Calculations on zinc-blende indium arsenide (-0.8% biaxial strain in the (001) plane) with GFN1-xTB (tight binding) yield a lowest q = 0 optical phonon frequency ν_opt (minus sign if imaginary) of 229.5 cm-1.

Calculations on MgCdCu4O6 in Cm with GGA-PBE yield an enthalpy of formation of -0.85 eV atom⁻¹.